Simulation summary

Crystal, Case, Theory, Remark, "Log10 of the Eyring rate per bond in s⁻¹ (80 °C, 1 mol/L of etchant)"
the aqueous cleavage of the Si-O bond of Si(CH3)3-OSiH3 (a cluster model of a low-k organosilicate) by water (helped by NH4⁺), "3 further explicit waters, etchant at 1 mol/L, direct path with no adduct", PBE0-D3(BJ)/SMD//B3LYP-D4, this method missed its lab check; the change with temperature is unreliable, -6.5